Simulation summary

Formula & Space group & Theory & Result & experiment \\
\hline
InCo4NiSe8 & F-43m & PBEsol & lowest zone-center optical phonon frequency (negative if imaginary) 90.87 1/cm & - \\
CsCl-type HfIr & - & PET-OMat-S (machine-learned potential) & heat of formation -0.9 eV/atom & HfIr (phase not stated): formation enthalpy -196.1 kJ/mol (crystal structure not reported) \\